Calculations on BaRh4As12 (Im-3, No. 204) with r2SCAN yield an electrons per atom (filled shells, As 4p) of 3.4 and a band centre from the Fermi level (filled shells, As 4p) of -4.52 eV.
Calculations on ordered BaTe0.25S0.75 (Cmmm, No. 65) with r2SCAN+rVV10 yield an electrons per atom (filled shells, S 3p) of 5.5 and a band centre from the valence band top (filled shells, S 3p) of -1.14 eV.
With r2SCAN+rVV10, we obtain for ordered NaAlTe1.5S0.5 (C2, No. 5) an electrons per atom (filled shells, Al 3p) of 1.8, an electrons per atom (filled shells, Te 5s) of 1.7, a band centre from the valence band top (filled shells, Te 5s) of -10.34 eV, an electrons per atom (filled shells, Te 5p) of 4.7, a band centre from the valence band top (filled shells, Te 5p) of -1.58 eV and an electrons per atom (filled shells, S 3p) of 4.9.
With r2SCAN+U, we obtain for K2CuCr2O8·2H2O (P-1, No. 2) an electrons per atom (filled shells, K 3p) of 6.0, a band centre from the valence band top (filled shells, K 3p) of -10.81 eV, an electrons per atom (filled shells, Cu 3d) of 9.1, a band centre from the valence band top (filled shells, Cu 3d) of -3.08 eV, an electrons per atom (filled shells, Cr 3d) of 3.9 and a band centre from the valence band top (filled shells, Cr 3d) of -3.57 eV.